optB88-vdW//rev-vdW-DF2 run on Ni(Me-amd)2 adsorbed on Ni-terminated δ-Ni2Si(100) (axes b < a < c), Me-amd: N,N'-dimethylacetamidinate (remark: the same calculation in rev-vdW-DF2 missed its lab check) finished: adsorption energy (negative if bound) = -4.39 eV, formation energy (against Ni(s), CH4(g), NH3(g) and H2(g)) = 5.82 eV
HSE06-D3//r²SCAN+rVV10 run on 3-hexyne adsorbed on amorphous SiO2 with 4.1 F per nm², coverage 0.69 per nm², intact (remark: not checked against measurements; one small patch, and a learned potential made the glass; the surface is metastable, as it has a lower form) finished: adsorption energy (negative if bound) = -0.67 eV
RPBE-D3//r²SCAN+rVV10 run on CoCp2 adsorbed on hydroxylated hexagonal La2O3(0001), with 10.0 OH per nm², coverage 0.83 per nm², intact (remark: not checked against measurements; one of several forms of this termination; the surface is metastable, as it has a lower form) finished: adsorption energy (negative if bound) = -0.74 eV
ωB97M-V//r²SCAN+rVV10 run on atomic Cl adsorbed on hydroxylated β-Ga2O3(010), with 5.8 terminal OH and 5.8 bridging OH per nm², areal density of adsorbates: 0.73 nm⁻² (remark: not checked against measurements) finished: adsorption energy (negative if bound) = -0.51 eV, adsorption energy (against half a free Cl2 molecule) = 0.74 eV
r²SCAN+rVV10//rev-vdW-DF2 run on Al/Sc-terminated Al₃Sc(111) with adsorbed CH₃CHNCH₃ (remark: the same calculation in rev-vdW-DF2 missed its lab check) finished: adsorption energy (negative if bound) = -1.93 eV, formation energy (against CH4(g), NH3(g) and H2(g)) = 1.97 eV
RPBE//rev-vdW-DF2 run on N(CH₃)₃/Rh(111) (remark: the same calculation in rev-vdW-DF2 missed its lab check) finished: adsorption energy (negative if bound) = -0.10 eV, formation energy (against CH4(g), NH3(g) and H2(g)) = 3.06 eV
RPBE//rev-vdW-DF2 run on SiCl₄/Mo(110) (remark: the same calculation in rev-vdW-DF2 missed its lab check) finished: adsorption energy (negative if bound) = 0.55 eV, formation energy (against HCl(g), SiH4(g) and H2(g)) = -2.20 eV
rev-vdW-DF2 run on HCHO adsorbed on Ir(111) precovered with 13.6 F per nm², 1.03 nm² cell (remark: this method missed its lab check on clean surfaces) finished: adsorption energy (negative if bound) = -1.73 eV
rev-vdW-DF2//r²SCAN+rVV10 run on octafluorocyclobutane adsorbed on a free monolayer of MoS2, with one top S in 16 missing, molecular adsorption, coverage 0.72 nm⁻² (remark: not checked against measurements) finished: adsorption energy (negative if bound) = -0.32 eV
CCSD(T)-corrected RPA+rSE//r²SCAN+rVV10 run on SiMe3Cl adsorbed on amorphous Si3N4 with 4.3 NH2 and 4.3 NH per nm², coverage 0.86 per nm², intact (remark: not checked against measurements; one small patch, and a learned potential made the glass; the surface is metastable, as it has a lower form) finished: adsorption energy (negative if bound) = -0.47 eV
r²SCAN+rVV10 run on CoCp2 adsorbed on fluorinated monoclinic HfO2(-111), with 18.3 F per nm², coverage 0.76 per nm², intact (remark: not checked against measurements; the surface is metastable, as it has a lower form; a bond of the surface opens) finished: adsorption energy (negative if bound) = -0.96 eV
r²SCAN+rVV10//rev-vdW-DF2 run on MoO₂ adsorbed on the Si-terminated (112) surface of tetragonal MoSi₂ precovered with Si at 16.9 nm⁻², lateral cell area: 1.24 nm² (remark: the same calculation in rev-vdW-DF2 missed its lab check on clean surfaces; the surface itself rearranges; the layer rearranges into a lower form than its reference; the layer has a lower arrangement that the search missed) finished: adsorption energy (negative if bound) = -6.71 eV, change in adsorption energy from the clean surface (positive if weaker) = -0.22 eV
rev-vdW-DF2//r²SCAN+rVV10 run on F adsorbed on Si(110):H, one H per top Si atom, areal density of adsorbates: 0.80 nm⁻² (remark: not checked against measurements; a bond of the surface opens) finished: adsorption energy (negative if bound) = -3.57 eV, adsorption energy (against half a free F2 molecule) = -2.40 eV
optB88-vdW//rev-vdW-DF2 run on CH₃CHCH₂ adspecies on the Si termination of tetragonal WSi₂(112) (remark: the same calculation in rev-vdW-DF2 missed its lab check) finished: adsorption energy (negative if bound) = -1.33 eV, formation energy (against CH4(g) and H2(g)) = 1.47 eV
r²SCAN+rVV10 run on SF₆/anatase-TiO₂(101), clean surface, molecular adsorption, coverage 0.86 nm⁻² (remark: not checked against measurements) finished: adsorption energy (negative if bound) = -0.36 eV
rev-vdW-DF2//r²SCAN+rVV10 run on MgCp2 adsorbed on 4H-SiC(0001), with one OH on each top Si atom, molecular adsorption, coverage 1.02 nm⁻² (remark: not checked against measurements; an idealized termination) finished: adsorption energy (negative if bound) = -0.42 eV